DFT results

r²SCAN with a full core hole predicts that an O atom (neighbours Ga at 1.81 Å (which has 4 O), Ga at 1.87 Å (5 O), In at 2.20 Å (6 O)) in amorphous indium gallium oxide with an atomic In:Ga ratio of 3:1 (defect-free, quenched sample 5, 1 eV broadening, energy scale calibrated to ZnO's measured peak) (remark: such values missed their lab check; a learned potential made the glass) has an O K-edge onset energy (σ = 0.25 Mb) of 532.12 eV, a normalized first moment of the O K-edge XAS spectrum over 528–548 eV of 538.92 eV, an O K-edge XAS peak position (1st of 3 peaks) of 534.3 eV, an O K-edge absorption peak energy (2nd of 3 peaks) of 537.5 eV and an O K-edge XANES peak position (peak 3 of 3) of 541.3 eV.

rev-vdW-DF2 predicts that a 3-layer stack of α-In2Se3-type In2S3 (fourfold side down) in AbBcA BcCaB CaAbC stacking (sites lettered from the bottom, anions in capitals) (remark: not checked against measurements; rough, as the gap is nearly or fully closed) has an interlayer spacing between layers 1 and 2 from the bottom (nearest atomic planes) of 2.854 Å and an interlayer spacing between layers 2 and 3 from the bottom (nearest atomic planes) of 2.851 Å.